r²SCAN on r²SCAN+rVV10 geometries predicts that a surface Hf atom (bonded to 2 F and 3 O, and to 2 F of the adsorbate; 0.8 Å below the adsorbate-free surface's top heavy atom) beside reacted F2 (split into 2 × F (on Hf)) on F-terminated monoclinic HfO2(001) (7.6 bridging F/nm²) (adsorbate coverage of 0.95 per nm²) (remark: one of several forms of this termination; the surface is metastable, as it has a lower form; other products may be lower) has a ground-state QTAIM charge of Hf of 2.75 e and an atoms-in-molecules (AIM) charge on Hf with the core vacancy present and its charge counted of 2.96 e.